Relaxed structures from a DFT study of Ag at the Σ3 (111)[1-10] symmetric tilt grain boundary in bcc W

They can include metastable forms and reference structures, such as a clean host or a free molecule. Learned potentials proposed many of the starting structures, and made any amorphous part.

A periodic cell (1 Ag and 127 W atoms), relaxed in r2SCAN:
128
Lattice="12.676 0 0 0 12.676 0 0 0 12.676" pbc="T T T"
Ag 0 0 -0.001
W 3.139 0.001 0
W 6.338 0 0
W 9.536 0 0
W 0 3.144 0
W 3.172 3.173 0
W 6.338 3.168 0
W 9.503 3.172 -0.001
W 0 6.339 0
W 3.168 6.339 0
W 6.338 6.338 0
W 9.507 6.338 0
W -0.001 9.533 0
W 3.172 9.505 0
W 6.338 9.508 0
W 9.503 9.504 0
W 1.608 1.61 1.61
W 4.758 1.585 1.584
W 7.917 1.585 1.584
W 11.066 1.61 1.608
W 1.584 4.759 1.584
W 4.753 4.754 1.584
W 7.921 4.754 1.584
W 11.091 4.759 1.583
W 1.584 7.919 1.584
W 4.753 7.923 1.584
W 7.922 7.923 1.583
W 11.091 7.918 1.584
W 1.608 11.068 1.609
W 4.757 11.092 1.584
W 7.917 11.092 1.584
W 11.065 11.065 1.609
W 12.674 0 3.138
W 3.171 0.001 3.172
W 6.337 0 3.168
W 9.504 0 3.171
W 0 3.173 3.172
W 3.173 3.173 3.173
W 6.337 3.17 3.169
W 9.503 3.173 3.173
W -0.001 6.338 3.168
W 3.169 6.338 3.169
W 6.337 6.338 3.17
W 9.506 6.338 3.169
W 0 9.505 3.171
W 3.173 9.503 3.174
W 6.337 9.507 3.169
W 9.503 9.504 3.173
W 1.584 1.585 4.758
W 4.753 1.584 4.754
W 7.922 1.584 4.753
W 11.091 1.585 4.758
W 1.583 4.754 4.754
W 4.754 4.754 4.753
W 7.922 4.754 4.753
W 11.092 4.754 4.753
W 1.583 7.923 4.753
W 4.753 7.923 4.754
W 7.922 7.923 4.753
W 11.092 7.923 4.753
W 1.584 11.092 4.758
W 4.753 11.093 4.753
W 7.922 11.093 4.753
W 11.091 11.092 4.758
W 0 0.001 6.338
W 3.168 0 6.338
W 6.338 0 6.338
W 9.507 0 6.337
W -0.001 3.169 6.338
W 3.169 3.17 6.338
W 6.337 3.171 6.337
W 9.506 3.17 6.337
W 0 6.338 6.338
W 3.171 6.338 6.338
W 6.338 6.339 6.338
W 9.505 6.339 6.338
W 0 9.508 6.338
W 3.17 9.507 6.338
W 6.338 9.506 6.338
W 9.507 9.507 6.337
W 1.585 1.585 7.918
W 4.754 1.584 7.922
W 7.922 1.584 7.922
W 11.091 1.585 7.918
W 1.583 4.754 7.922
W 4.753 4.754 7.922
W 7.922 4.754 7.922
W 11.092 4.754 7.922
W 1.583 7.923 7.922
W 4.753 7.923 7.922
W 7.922 7.923 7.922
W 11.092 7.923 7.921
W 1.584 11.092 7.917
W 4.753 11.093 7.922
W 7.922 11.093 7.921
W 11.091 11.092 7.917
W 0.001 0.001 9.537
W 3.171 0.001 9.505
W 6.338 0 9.507
W 9.504 0 9.503
W 0 3.172 9.504
W 3.173 3.173 9.502
W 6.338 3.17 9.506
W 9.502 3.174 9.502
W 0 6.339 9.507
W 3.169 6.339 9.506
W 6.338 6.339 9.505
W 9.507 6.339 9.506
W 0 9.504 9.503
W 3.172 9.504 9.502
W 6.338 9.507 9.506
W 9.503 9.503 9.502
W 1.61 1.612 11.067
W 4.759 1.585 11.091
W 7.918 1.584 11.091
W 11.067 1.609 11.067
W 1.584 4.759 11.091
W 4.753 4.754 11.092
W 7.922 4.754 11.092
W 11.091 4.758 11.091
W 1.584 7.918 11.092
W 4.754 7.923 11.092
W 7.922 7.923 11.091
W 11.092 7.918 11.091
W 1.609 11.067 11.067
W 4.758 11.092 11.091
W 7.918 11.092 11.091
W 11.067 11.067 11.066

A periodic cell (1 Ag and 128 W atoms), relaxed in r2SCAN:
129
Lattice="12.676 0 0 0 12.676 0 0 0 12.676" pbc="T T T"
W 6.34 3.065 0.002
W 9.541 3.135 0.002
W 0.018 3.157 0.002
W 3.182 3.175 0.002
Ag 7.095 5.582 0.001
W 0.016 6.327 0.002
W 3.085 6.326 0.004
W 9.611 6.335 0.003
W 0.007 9.498 0.002
W 3.192 9.484 0.002
W 9.502 9.493 0.003
W 6.349 9.588 0.002
W 0.011 12.664 0.002
W 3.176 12.668 0.003
W 6.347 12.658 0.002
W 9.519 12.657 0.002
W 7.946 1.543 1.597
W 1.602 1.578 1.584
W 4.766 1.573 1.587
W 11.117 1.559 1.583
W 1.579 4.732 1.599
W 11.133 4.729 1.598
W 4.757 4.761 1.599
W 1.563 7.929 1.612
W 7.913 7.92 1.598
W 11.101 7.909 1.588
W 1.583 11.092 1.581
W 4.746 11.111 1.611
W 7.942 11.096 1.598
W 11.097 11.073 1.586
W 8.105 4.571 1.892
W 4.581 8.093 1.953
W 3.171 0.012 3.178
W 0.024 3.149 3.175
W 6.343 3.133 3.206
W 9.586 3.089 3.242
W 3.188 3.163 3.168
W 0.002 6.328 3.179
W 3.122 6.303 3.224
W 6.343 6.332 3.188
W 9.542 6.329 3.206
W 9.51 9.486 3.17
W 12.662 9.504 3.177
W 6.371 9.554 3.224
W 0.01 12.666 3.168
W 6.347 12.674 3.178
W 9.525 12.651 3.175
W 3.087 9.587 3.259
W 1.598 1.579 4.755
W 4.76 1.578 4.758
W 7.936 1.557 4.771
W 11.123 1.552 4.765
W 1.59 4.732 4.764
W 4.765 4.744 4.768
W 7.94 4.736 4.804
W 11.12 4.739 4.772
W 1.568 7.917 4.777
W 4.754 7.921 4.813
W 7.929 7.91 4.768
W 11.096 7.915 4.757
W 1.566 11.11 4.771
W 4.758 11.107 4.776
W 7.943 11.086 4.764
W 11.096 11.077 4.756
W 3.171 0.008 6.34
W 0.022 3.15 6.34
W 9.533 3.142 6.34
W 3.18 3.161 6.34
W 6.347 3.152 6.34
W 0.005 6.326 6.34
W 3.165 6.325 6.34
W 6.345 6.329 6.34
W 9.522 6.327 6.341
W 3.159 9.515 6.34
W 6.35 9.51 6.34
W 9.514 9.494 6.34
W 12.666 9.503 6.34
W 0.006 12.669 6.34
W 6.349 12.67 6.34
W 9.524 12.653 6.34
W 1.598 1.579 7.924
W 4.76 1.578 7.922
W 7.937 1.556 7.908
W 11.124 1.551 7.914
W 1.59 4.731 7.916
W 4.765 4.745 7.912
W 7.939 4.736 7.877
W 11.119 4.738 7.907
W 1.567 7.917 7.903
W 4.755 7.921 7.868
W 7.93 7.91 7.912
W 11.096 7.915 7.923
W 1.565 11.11 7.908
W 4.758 11.107 7.903
W 7.943 11.085 7.915
W 11.096 11.076 7.925
W 9.586 3.088 9.438
W 3.086 9.589 9.42
W 3.172 0.012 9.502
W 6.344 3.132 9.475
W 0.025 3.15 9.505
W 3.188 3.164 9.511
W 0.002 6.328 9.501
W 3.12 6.304 9.455
W 6.343 6.331 9.494
W 9.543 6.331 9.475
W 9.511 9.487 9.511
W 12.662 9.505 9.502
W 6.372 9.554 9.457
W 0.009 12.666 9.512
W 6.348 12.674 9.501
W 9.526 12.651 9.505
W 4.577 8.094 10.724
W 8.107 4.568 10.79
W 7.946 1.542 11.084
W 1.602 1.577 11.094
W 4.767 1.573 11.094
W 11.117 1.559 11.098
W 1.58 4.733 11.081
W 11.134 4.729 11.081
W 4.757 4.761 11.081
W 1.563 7.929 11.068
W 7.914 7.92 11.081
W 11.101 7.909 11.093
W 1.582 11.091 11.098
W 4.745 11.11 11.068
W 7.943 11.097 11.081
W 11.097 11.073 11.095
W 5.498 7.176 12.673

A periodic cell (1 Ag and 119 W atoms), relaxed in r2SCAN with the first 20 atoms held:
120
Lattice="8.9633 0 0 4.4816 7.7624 0 0 0 28.1601" pbc="T T T"
W 0 0 0
W 4.482 0 0
W 2.241 3.881 0
W 6.722 3.881 0
W 4.482 2.587 1.243
W 8.963 2.587 1.243
W 6.722 6.469 1.243
W 11.204 6.469 1.243
W 2.241 1.294 1.998
W 6.722 1.294 1.998
W 4.482 5.175 1.998
W 8.963 5.175 1.998
W 2.241 1.294 26.162
W 6.722 1.294 26.162
W 4.482 5.175 26.162
W 8.963 5.175 26.162
W 4.482 2.587 26.917
W 8.963 2.587 26.917
W 6.722 6.469 26.917
W 11.204 6.469 26.917
W 2.241 3.88 2.901
W 6.723 3.88 2.901
W 4.482 7.761 2.903
W 8.964 7.76 2.901
W 4.483 2.585 3.862
W 8.964 2.584 3.862
W 6.723 6.466 3.862
W 11.206 6.467 3.862
W 2.243 1.29 4.748
W 6.722 1.29 4.749
W 4.483 5.169 4.749
W 8.964 5.171 4.75
W 2.24 3.877 5.66
W 6.726 3.877 5.66
W 4.483 7.757 5.662
W 8.965 7.756 5.661
W 4.484 2.583 6.589
W 8.965 2.58 6.588
W 6.723 6.465 6.588
W 11.208 6.465 6.587
W 2.246 1.291 7.495
W 6.721 1.291 7.495
W 4.484 5.166 7.495
W 8.965 5.169 7.505
W 2.24 3.878 8.422
W 6.728 3.878 8.423
W 4.484 7.758 8.419
W 8.966 7.753 8.422
W 4.485 2.581 9.332
W 8.966 2.574 9.34
W 6.719 6.466 9.34
W 11.213 6.466 9.339
W 2.249 1.289 10.221
W 6.72 1.289 10.221
W 4.485 5.162 10.221
W 8.966 5.168 10.233
W 6.74 3.881 11.177
W 11.193 3.881 11.175
W 8.967 7.738 11.177
W 4.485 7.755 11.178
W 4.485 2.579 12.085
W 8.967 2.566 12.118
W 6.716 6.465 12.119
W 11.217 6.466 12.118
W 2.294 1.314 12.822
W 6.676 1.314 12.821
W 4.485 5.11 12.821
W 8.968 5.166 12.844
W 6.732 3.877 14.08
W 11.198 3.878 14.08
W 8.965 7.744 14.08
Ag 4.483 7.755 14.08
W 2.29 1.315 15.339
W 6.673 1.315 15.338
W 4.482 5.111 15.339
W 8.962 5.167 15.315
W 8.963 2.568 16.042
W 6.712 6.467 16.041
W 11.214 6.467 16.041
W 4.481 2.58 16.074
W 6.736 3.883 16.985
W 11.19 3.883 16.983
W 8.963 7.74 16.983
W 4.481 7.756 16.982
W 2.246 1.29 17.939
W 6.717 1.29 17.939
W 4.482 5.163 17.939
W 8.963 5.169 17.926
W 4.481 2.582 18.828
W 8.963 2.576 18.82
W 6.716 6.467 18.82
W 11.21 6.467 18.82
W 6.726 3.879 19.738
W 11.201 3.879 19.737
W 4.481 7.759 19.74
W 8.963 7.754 19.738
W 2.244 1.292 20.665
W 6.719 1.292 20.665
W 4.482 5.167 20.664
W 8.963 5.17 20.655
W 4.481 2.583 21.571
W 8.963 2.581 21.572
W 6.721 6.465 21.572
W 11.206 6.465 21.572
W 2.239 3.878 22.5
W 6.724 3.877 22.5
W 4.481 7.758 22.498
W 8.963 7.756 22.499
W 2.242 1.291 23.411
W 6.721 1.291 23.411
W 4.482 5.17 23.411
W 8.963 5.171 23.41
W 4.481 2.585 24.298
W 8.963 2.584 24.298
W 6.722 6.467 24.298
W 11.204 6.467 24.298
W 2.24 3.881 25.259
W 6.723 3.88 25.259
W 4.481 7.761 25.257
W 8.963 7.761 25.259

A periodic cell (1 Ag and 119 W atoms), relaxed in r2SCAN with the first 20 atoms held:
120
Lattice="8.9633 0 0 4.4816 7.7624 0 0 0 28.1601" pbc="T T T"
W 0 0 0
W 4.482 0 0
W 2.241 3.881 0
W 6.722 3.881 0
W 4.482 2.587 1.243
W 8.963 2.587 1.243
W 6.722 6.469 1.243
W 11.204 6.469 1.243
W 2.241 1.294 1.998
W 6.722 1.294 1.998
W 4.482 5.175 1.998
W 8.963 5.175 1.998
W 2.241 1.294 26.162
W 6.722 1.294 26.162
W 4.482 5.175 26.162
W 8.963 5.175 26.162
W 4.482 2.587 26.917
W 8.963 2.587 26.917
W 6.722 6.469 26.917
W 11.204 6.469 26.917
W 2.241 3.88 2.902
W 6.723 3.88 2.903
W 4.481 7.761 2.902
W 8.965 7.76 2.903
W 4.484 2.585 3.86
W 8.963 2.585 3.86
W 6.723 6.464 3.86
W 11.205 6.465 3.862
W 2.242 1.289 4.747
W 6.724 1.289 4.753
W 4.483 5.17 4.752
W 8.964 5.17 4.752
W 2.243 3.874 5.66
W 6.724 3.875 5.659
W 4.484 7.756 5.659
W 8.965 7.756 5.659
W 4.487 2.583 6.592
W 8.963 2.583 6.592
W 6.725 6.459 6.592
W 11.207 6.462 6.591
W 2.243 1.286 7.478
W 6.725 1.284 7.499
W 4.482 5.169 7.499
W 8.968 5.169 7.499
W 2.244 3.88 8.426
W 6.725 3.873 8.432
W 4.479 7.752 8.425
W 8.972 7.752 8.426
W 4.482 2.577 9.338
W 8.969 2.577 9.338
W 6.726 6.462 9.338
W 11.207 6.46 9.358
W 2.245 1.283 10.139
W 6.726 1.272 10.232
W 4.476 5.17 10.23
W 8.976 5.17 10.23
W 0.025 -0.001 11.207
W 4.465 0 11.208
W 2.245 3.845 11.209
W 6.726 3.869 11.161
W 4.522 2.595 12.112
W 8.932 2.595 12.11
W 6.726 6.414 12.114
W 11.208 6.455 12.115
Ag 2.245 1.279 12.747
W 6.727 1.289 12.841
W 4.494 5.157 12.84
W 8.96 5.157 12.839
W 6.725 3.869 14.114
W 11.206 3.89 14.125
W 8.984 7.741 14.125
W 13.428 7.742 14.123
W 2.241 1.284 15.26
W 6.722 1.27 15.317
W 4.471 5.17 15.315
W 8.973 5.171 15.316
W 4.465 2.567 16.048
W 8.98 2.568 16.047
W 6.723 6.477 16.048
W 11.204 6.457 16.097
W 2.24 3.869 16.978
W 6.722 3.871 16.975
W 4.484 7.754 16.977
W 8.961 7.753 16.978
W 2.241 1.284 17.921
W 6.723 1.29 17.934
W 4.486 5.164 17.934
W 8.959 5.163 17.934
W 4.478 2.577 18.825
W 8.967 2.577 18.825
W 6.723 6.465 18.825
W 11.204 6.461 18.829
W 2.241 3.874 19.73
W 6.722 3.875 19.729
W 4.482 7.757 19.73
W 8.963 7.757 19.73
W 2.241 1.287 20.661
W 6.723 1.288 20.664
W 4.482 5.168 20.664
W 8.963 5.168 20.664
W 4.481 2.582 21.566
W 8.963 2.582 21.566
W 6.722 6.463 21.566
W 11.204 6.463 21.571
W 2.241 3.875 22.5
W 6.722 3.875 22.5
W 4.482 7.756 22.5
W 8.963 7.757 22.5
W 2.241 1.29 23.406
W 6.722 1.29 23.407
W 4.482 5.171 23.408
W 8.963 5.171 23.408
W 4.481 2.585 24.298
W 8.963 2.584 24.298
W 6.722 6.466 24.298
W 11.204 6.466 24.298
W 2.241 3.88 25.257
W 6.722 3.88 25.257
W 4.482 7.761 25.257
W 8.963 7.761 25.257

A periodic cell (1 Ag and 119 W atoms), relaxed in r2SCAN with the first 20 atoms held:
120
Lattice="8.9633 0 0 4.4816 7.7624 0 0 0 28.1601" pbc="T T T"
W 0 0 0
W 4.482 0 0
W 2.241 3.881 0
W 6.722 3.881 0
W 4.482 2.587 1.243
W 8.963 2.587 1.243
W 6.722 6.469 1.243
W 11.204 6.469 1.243
W 2.241 1.294 1.998
W 6.722 1.294 1.998
W 4.482 5.175 1.998
W 8.963 5.175 1.998
W 2.241 1.294 26.162
W 6.722 1.294 26.162
W 4.482 5.175 26.162
W 8.963 5.175 26.162
W 4.482 2.587 26.917
W 8.963 2.587 26.917
W 6.722 6.469 26.917
W 11.204 6.469 26.917
W 0 -0.001 2.903
W 6.724 3.882 2.9
W 11.203 3.882 2.9
W 8.963 7.761 2.9
W 4.482 2.587 3.859
W 8.963 2.587 3.861
W 6.723 6.468 3.861
W 11.203 6.468 3.861
W 2.244 1.294 4.746
W 6.72 1.294 4.747
W 4.482 5.171 4.747
W 8.964 5.174 4.749
W 2.241 3.88 5.661
W 6.723 3.88 5.661
W 4.482 7.761 5.656
W 8.964 7.76 5.661
W 4.482 2.587 6.598
W 8.964 2.585 6.586
W 6.721 6.469 6.586
W 11.206 6.469 6.586
W 2.239 1.292 7.493
W 6.724 1.292 7.494
W 4.482 5.177 7.494
W 8.963 5.174 7.492
W 0 0 8.425
W 4.481 0.001 8.421
W 2.241 3.881 8.422
W 6.722 3.881 8.422
W 4.482 2.587 9.339
W 8.964 2.59 9.326
W 6.726 6.465 9.326
W 11.201 6.465 9.326
W 2.258 1.302 10.217
W 6.706 1.302 10.217
W 4.482 5.154 10.217
W 8.963 5.174 10.204
W 6.729 3.882 11.197
W 11.199 3.882 11.197
W 4.482 7.761 11.153
W 8.964 7.754 11.195
W 8.963 2.577 12.06
W 6.714 6.471 12.058
W 11.212 6.471 12.059
Ag 4.482 2.585 12.457
W 2.183 1.257 12.828
W 6.782 1.256 12.829
W 4.482 5.241 12.828
W 8.964 5.174 12.846
W 6.725 3.879 14.062
W 11.199 3.878 14.062
W 4.48 7.756 14.07
W 8.962 7.754 14.058
W 2.241 1.288 15.315
W 6.715 1.288 15.316
W 4.479 5.162 15.316
W 8.96 5.166 15.329
W 4.479 2.579 16.064
W 8.96 2.578 16.081
W 6.719 6.461 16.079
W 11.202 6.462 16.079
W 6.722 3.876 16.976
W 11.199 3.875 16.976
W 4.479 7.755 16.969
W 8.96 7.753 16.975
W 2.238 1.288 17.934
W 6.72 1.287 17.935
W 4.479 5.17 17.934
W 8.961 5.169 17.946
W 4.479 2.583 18.818
W 8.961 2.581 18.824
W 6.719 6.465 18.824
W 11.203 6.465 18.824
W 2.239 3.877 19.735
W 6.72 3.877 19.735
W 4.48 7.759 19.735
W 8.961 7.759 19.735
W 2.24 1.29 20.663
W 6.72 1.29 20.663
W 4.48 5.17 20.663
W 8.961 5.17 20.664
W 4.48 2.583 21.57
W 8.961 2.584 21.57
W 6.721 6.465 21.57
W 11.202 6.465 21.57
W 2.239 3.877 22.5
W 6.721 3.877 22.5
W 4.48 7.758 22.499
W 8.962 7.758 22.5
W 2.24 1.29 23.41
W 6.721 1.29 23.41
W 4.481 5.172 23.41
W 8.962 5.172 23.411
W 4.481 2.585 24.298
W 8.963 2.585 24.298
W 6.721 6.467 24.298
W 11.204 6.467 24.298
W -0.001 -0.001 25.257
W 2.24 3.88 25.258
W 6.722 3.88 25.258
W 8.963 7.761 25.258

A periodic cell (1 Ag and 120 W atoms), relaxed in r2SCAN with the first 20 atoms held:
121
Lattice="8.9633 0 0 4.4816 7.7624 0 0 0 28.1601" pbc="T T T"
W 0 0 0
W 4.482 0 0
W 2.241 3.881 0
W 6.722 3.881 0
W 4.482 2.587 1.243
W 8.963 2.587 1.243
W 6.722 6.469 1.243
W 11.204 6.469 1.243
W 2.241 1.294 1.998
W 6.722 1.294 1.998
W 4.482 5.175 1.998
W 8.963 5.175 1.998
W 2.241 1.294 26.162
W 6.722 1.294 26.162
W 4.482 5.175 26.162
W 8.963 5.175 26.162
W 4.482 2.587 26.917
W 8.963 2.587 26.917
W 6.722 6.469 26.917
W 11.204 6.469 26.917
W 0 0 2.878
W 2.24 3.881 2.88
W 6.723 3.881 2.88
W 8.963 7.762 2.88
W 4.482 2.586 3.836
W 8.963 2.586 3.841
W 6.722 6.467 3.841
W 11.205 6.467 3.841
W 2.239 1.29 4.713
W 6.725 1.29 4.714
W 4.482 5.176 4.713
W 8.963 5.173 4.717
W 2.239 3.879 5.616
W 6.724 3.878 5.617
W 4.482 7.759 5.619
W 8.964 7.757 5.617
W 4.482 2.585 6.521
W 8.964 2.586 6.547
W 6.724 6.466 6.547
W 11.204 6.466 6.547
W 2.234 1.287 7.442
W 6.729 1.287 7.442
W 4.482 5.179 7.442
W 8.963 5.172 7.449
W 6.732 3.885 8.356
W 11.195 3.885 8.356
W 8.964 7.749 8.357
W 4.482 7.76 8.364
W 4.482 2.585 9.175
W 8.964 2.58 9.28
W 6.719 6.467 9.279
W 11.208 6.467 9.28
W 2.22 1.278 10.152
W 6.745 1.278 10.152
W 4.482 5.195 10.152
W 8.964 5.171 10.171
W 6.737 3.884 11.086
W 11.19 3.884 11.086
W 8.964 7.741 11.087
W 4.482 7.757 11.138
W 4.483 2.583 11.68
W 8.963 2.582 12.036
W 6.724 6.462 12.035
W 11.203 6.462 12.035
W 2.239 1.286 12.807
W 6.725 1.286 12.807
W 4.483 5.171 12.807
W 8.964 5.168 12.817
Ag 4.481 2.578 14.08
W 6.831 3.939 14.08
W 11.095 3.939 14.08
W 8.963 7.628 14.08
W 4.481 7.756 14.08
W 8.962 5.168 15.343
W 2.237 1.286 15.352
W 6.723 1.286 15.353
W 4.48 5.171 15.353
W 8.962 2.582 16.124
W 6.723 6.462 16.125
W 11.202 6.462 16.125
W 4.48 2.582 16.479
W 4.481 7.757 17.022
W 6.735 3.884 17.073
W 11.189 3.884 17.074
W 8.962 7.741 17.073
W 2.218 1.278 18.007
W 6.743 1.278 18.008
W 4.481 5.195 18.008
W 8.962 5.171 17.989
W 8.962 2.58 18.88
W 6.718 6.467 18.881
W 11.207 6.467 18.881
W 4.481 2.585 18.985
W 6.731 3.885 19.804
W 11.194 3.885 19.804
W 8.963 7.749 19.803
W 4.481 7.761 19.796
W 2.234 1.287 20.718
W 6.728 1.287 20.718
W 4.481 5.179 20.718
W 8.963 5.172 20.711
W 4.481 2.585 21.639
W 8.962 2.586 21.613
W 6.723 6.466 21.613
W 11.202 6.466 21.613
W 2.238 3.878 22.543
W 6.723 3.879 22.543
W 4.481 7.759 22.541
W 8.963 7.757 22.543
W 2.238 1.29 23.446
W 6.724 1.29 23.446
W 4.481 5.176 23.447
W 8.963 5.173 23.443
W 4.481 2.586 24.324
W 8.963 2.586 24.319
W 6.721 6.467 24.319
W 11.204 6.467 24.319
W 0 0 25.282
W 2.24 3.881 25.28
W 6.723 3.881 25.28
W 8.963 7.762 25.28

A periodic cell (1 Ag and 119 W atoms), relaxed in r2SCAN with the first 20 atoms held:
120
Lattice="8.9633 0 0 4.4816 7.7624 0 0 0 28.1601" pbc="T T T"
W 0 0 0
W 4.482 0 0
W 2.241 3.881 0
W 6.722 3.881 0
W 4.482 2.587 1.243
W 8.963 2.587 1.243
W 6.722 6.469 1.243
W 11.204 6.469 1.243
W 2.241 1.294 1.998
W 6.722 1.294 1.998
W 4.482 5.175 1.998
W 8.963 5.175 1.998
W 2.241 1.294 26.162
W 6.722 1.294 26.162
W 4.482 5.175 26.162
W 8.963 5.175 26.162
W 4.482 2.587 26.917
W 8.963 2.587 26.917
W 6.722 6.469 26.917
W 11.204 6.469 26.917
W 0 0 2.905
W 4.481 -0.001 2.902
W 2.241 3.881 2.901
W 6.723 3.881 2.901
W 4.481 2.586 3.858
W 8.963 2.585 3.861
W 6.722 6.468 3.86
W 11.205 6.468 3.859
W 8.963 5.173 4.748
W 2.243 1.294 4.751
W 6.72 1.294 4.751
W 4.482 5.169 4.75
W 4.482 7.759 5.649
W 6.726 3.88 5.655
W 11.201 3.88 5.655
W 8.963 7.756 5.655
W 4.482 2.585 6.588
W 8.964 2.586 6.586
W 6.723 6.467 6.585
W 11.204 6.467 6.585
W 2.241 1.291 7.484
W 6.722 1.291 7.484
W 4.481 5.173 7.485
W 8.963 5.173 7.507
W 6.73 3.884 8.413
W 11.196 3.884 8.413
W 4.482 7.76 8.392
W 8.963 7.751 8.413
W 4.482 2.585 9.315
W 8.963 2.562 9.349
W 6.703 6.477 9.349
W 11.224 6.477 9.349
W 2.289 1.317 10.206
W 6.675 1.318 10.206
W 4.482 5.114 10.206
W 8.963 5.17 10.215
W 4.482 0.001 11.182
W 2.245 3.873 11.181
W 6.718 3.873 11.181
Ag 4.481 7.758 11.212
W 8.963 2.654 12.1
W 6.784 6.428 12.1
W 11.143 6.427 12.1
W 4.482 2.58 12.16
W 2.184 1.254 12.817
W 6.779 1.255 12.817
W 4.482 5.233 12.817
W 8.964 5.17 12.867
W 2.238 3.878 14.102
W 6.724 3.879 14.102
W 4.481 7.756 14.087
W 8.962 7.759 14.102
W 2.259 1.303 15.305
W 6.702 1.303 15.306
W 4.48 5.149 15.306
W 8.962 5.172 15.345
W 4.48 2.585 16.095
W 8.962 2.575 16.078
W 6.712 6.472 16.078
W 11.212 6.471 16.077
W 6.725 3.881 16.991
W 11.199 3.882 16.992
W 4.481 7.76 16.997
W 8.962 7.757 16.991
W 2.24 1.292 17.938
W 6.721 1.292 17.938
W 4.48 5.174 17.938
W 8.962 5.173 17.946
W 4.481 2.587 18.831
W 8.962 2.584 18.834
W 6.72 6.469 18.834
W 11.205 6.469 18.834
W 4.481 0 19.739
W 8.962 0.001 19.74
W 6.722 3.881 19.739
W 11.203 3.882 19.739
W 2.241 1.293 20.67
W 6.721 1.294 20.67
W 4.481 5.173 20.67
W 8.963 5.174 20.673
W 4.481 2.587 21.573
W 8.963 2.586 21.572
W 6.721 6.468 21.572
W 11.204 6.468 21.572
W 2.24 3.879 22.506
W 6.722 3.879 22.505
W 4.481 7.76 22.503
W 8.963 7.761 22.506
W 2.24 1.293 23.412
W 6.722 1.293 23.411
W 4.481 5.174 23.411
W 8.963 5.174 23.412
W 4.481 2.587 24.301
W 8.963 2.586 24.301
W 6.722 6.468 24.301
W 11.204 6.468 24.301
W 0 0 25.258
W 4.481 0 25.259
W 2.24 3.881 25.26
W 6.722 3.881 25.259

A periodic cell (1 Ag and 120 W atoms), relaxed in r2SCAN with the first 20 atoms held:
121
Lattice="8.9633 0 0 4.4816 7.7624 0 0 0 28.1601" pbc="T T T"
W 0 0 0
W 4.482 0 0
W 2.241 3.881 0
W 6.722 3.881 0
W 4.482 2.587 1.243
W 8.963 2.587 1.243
W 6.722 6.469 1.243
W 11.204 6.469 1.243
W 2.241 1.294 1.998
W 6.722 1.294 1.998
W 4.482 5.175 1.998
W 8.963 5.175 1.998
W 2.241 1.294 26.162
W 6.722 1.294 26.162
W 4.482 5.175 26.162
W 8.963 5.175 26.162
W 4.482 2.587 26.917
W 8.963 2.587 26.917
W 6.722 6.469 26.917
W 11.204 6.469 26.917
W 6.726 3.882 2.882
W 11.202 3.882 2.881
W 4.482 7.761 2.884
W 8.964 7.759 2.882
W 4.482 2.587 3.826
W 8.964 2.586 3.846
W 6.724 6.466 3.846
W 11.204 6.466 3.846
W 2.238 1.289 4.721
W 6.726 1.289 4.721
W 4.482 5.175 4.721
W 8.964 5.172 4.727
W 6.733 3.882 5.626
W 11.195 3.883 5.626
W 8.964 7.748 5.626
W 4.483 7.759 5.628
W 4.483 2.583 6.484
W 8.965 2.581 6.562
W 6.722 6.466 6.562
W 11.207 6.466 6.562
W 2.221 1.277 7.445
W 6.745 1.277 7.446
W 4.483 5.195 7.444
W 8.964 5.171 7.475
W 6.737 3.884 8.376
W 11.192 3.884 8.376
W 8.965 7.742 8.378
W 4.483 7.757 8.405
W 4.483 2.584 9
W 8.965 2.575 9.309
W 6.718 6.465 9.31
W 11.212 6.465 9.31
W 2.238 1.284 10.181
W 6.73 1.284 10.181
W 4.484 5.172 10.183
W 8.965 5.167 10.199
W 6.782 3.905 11.17
W 11.15 3.904 11.17
W 8.966 7.687 11.17
W 4.484 7.755 11.187
Ag 4.486 2.576 11.426
W 8.965 2.591 12.098
W 6.736 6.453 12.097
W 11.195 6.453 12.097
W 2.231 1.277 12.822
W 6.737 1.277 12.823
W 4.484 5.182 12.825
W 8.966 5.166 12.867
W 4.482 2.582 13.802
W 4.483 7.753 14.128
W 6.772 3.901 14.197
W 11.156 3.902 14.197
W 8.965 7.697 14.196
W 2.204 1.266 15.356
W 6.76 1.266 15.356
W 4.481 5.209 15.359
W 8.963 5.167 15.385
W 8.964 2.573 16.149
W 6.717 6.465 16.149
W 11.211 6.465 16.149
W 4.482 2.58 16.26
W 4.482 7.757 17.049
W 6.736 3.883 17.069
W 11.191 3.883 17.069
W 8.963 7.741 17.068
W 2.242 1.289 17.998
W 6.722 1.289 17.998
W 4.482 5.168 17.999
W 8.964 5.17 18.008
W 4.482 2.583 18.934
W 8.963 2.581 18.885
W 6.721 6.465 18.885
W 11.206 6.465 18.885
W 6.726 3.88 19.798
W 11.201 3.88 19.798
W 4.482 7.76 19.789
W 8.964 7.756 19.798
W 2.236 1.287 20.713
W 6.728 1.287 20.713
W 4.482 5.178 20.714
W 8.964 5.172 20.714
W 4.482 2.585 21.614
W 8.963 2.583 21.612
W 6.721 6.466 21.612
W 11.205 6.466 21.612
W 2.24 3.877 22.537
W 6.723 3.877 22.537
W 4.482 7.759 22.537
W 8.963 7.759 22.538
W 2.241 1.291 23.444
W 6.722 1.291 23.444
W 4.482 5.173 23.443
W 8.963 5.173 23.442
W 4.482 2.587 24.323
W 8.963 2.586 24.317
W 6.722 6.467 24.317
W 11.204 6.467 24.317
W 2.24 3.881 25.28
W 6.723 3.881 25.279
W 4.481 7.761 25.277
W 8.963 7.761 25.28
